Computed values

CsSrSb (P4/nmm); r2SCAN+rVV10; density: 4.02 g/cm³; energy above competing phases: -48 meV/atom; cohesive energy: 2.84 eV/atom
CaYCo2N2 (P-4m2); r²SCAN; density: 5.19 g/cm³; energy above competing phases: 163 meV/atom; cohesive energy: 5.05 eV/atom; states at Fermi level: 0.29 per eV per atom
MnAl₂VSe₅ (Pm); r²SCAN; density: 4.43 g/cm³; energy above competing phases: 27 meV/atom; cohesive energy: 4.08 eV/atom
Ni3GeS5 (P21/m); r2SCAN+rVV10; density: 4.66 g/cm³; energy above competing phases: 7 meV/atom; cohesive energy: 4.27 eV/atom
TcRu₃ (Pmma); r²SCAN; density: 12.20 g/cm³; energy above competing phases: 27 meV/atom; cohesive energy: 6.33 eV/atom; states at Fermi level: 0.78 per eV per atom
Mo2O3 (Pbca); r2SCAN+U; density: 6.73 g/cm³; energy above competing phases: 11 meV/atom
WRh₃As₅ (Pm); r2SCAN+rVV10; density: 9.56 g/cm³; energy above competing phases: 101 meV/atom; cohesive energy: 4.98 eV/atom; states at Fermi level: 0.35 per eV per atom
NiCu4P2 (Cmcm); r2SCAN+rVV10; density: 7.03 g/cm³; energy above competing phases: 37 meV/atom; cohesive energy: 4.23 eV/atom; states at Fermi level: 0.41 per eV per atom
aluminum nitride (Fm3̄m); r²SCAN; density: 4.14 g/cm³; energy above competing phases: 169 meV/atom; cohesive energy: 5.65 eV/atom [measured: AlN (P63mc): cohesive energy 5.76 eV per atom (heats of formation); AlN (wurtzite, P63mc): density 3.26 g/cm³ (300 K)]
Cu₄MnTiO₆ (Cm); r2SCAN+U; density: 5.32 g/cm³; energy above competing phases: 27 meV/atom
Ir₂Zn₃Sn₅ (C2/c); r²SCAN; density: 9.30 g/cm³; energy above competing phases: -7 meV/atom; cohesive energy: 3.71 eV/atom; states at Fermi level: 0.27 per eV per atom
La₃Sm₂ErTh₅O₁₇ (R3m); r2SCAN0; density: 8.71 g/cm³; energy above competing phases: 54 meV/atom
MoMn2B4 (Immm); r²SCAN; density: 6.92 g/cm³; energy above competing phases: 12 meV/atom; cohesive energy: 5.71 eV/atom; states at Fermi level: 0.32 per eV per atom
Mg₅Se₃S₂ (P1̄); r2SCAN+rVV10; density: 3.67 g/cm³; energy above competing phases: 12 meV/atom; cohesive energy: 3.89 eV/atom
Be3WN4 (P63mc); r²SCAN; density: 6.21 g/cm³; energy above competing phases: -11 meV/atom; cohesive energy: 5.79 eV/atom
Cu2O3 (R-3c); r2SCAN+rVV10; density: 6.26 g/cm³; cohesive energy: 3.98 eV/atom
ZrRu₂O₆ (P2₁/c); r²SCAN; density: 6.56 g/cm³; energy above competing phases: 51 meV/atom; cohesive energy: 5.92 eV/atom; states at Fermi level: 0.26 per eV per atom
W₂RuSi₃ (Pnma); r²SCAN; density: 10.58 g/cm³; energy above competing phases: 165 meV/atom; cohesive energy: 6.25 eV/atom; states at Fermi level: 0.71 per eV per atom
Fe₅N (C2/c); r²SCAN; density: 7.35 g/cm³; energy above competing phases: 41 meV/atom; cohesive energy: 4.72 eV/atom; states at Fermi level: 0.45 per eV per atom
Zr₅O₃ (C2); r²SCAN; density: 6.67 g/cm³; energy above competing phases: 29 meV/atom; states at Fermi level: 0.20 per eV per atom
Sc₂SnTe₄ (C2/m), spin-restricted; r2SCAN+rVV10; density: 5.46 g/cm³; cohesive energy: 4.18 eV/atom
Ba₂MoN₂ (P6̄); r²SCAN; density: 4.90 g/cm³; energy above competing phases: 247 meV/atom; cohesive energy: 4.48 eV/atom
Ge₃C₃Sb₂ (P3m1); r2SCAN+rVV10; density: 4.83 g/cm³; energy above competing phases: 60 meV/atom; cohesive energy: 5.05 eV/atom; states at Fermi level: 0.05 per eV per atom
ZrWS₅ (Pc); r2SCAN+rVV10; density: 5.12 g/cm³; energy above competing phases: 30 meV/atom; cohesive energy: 5.44 eV/atom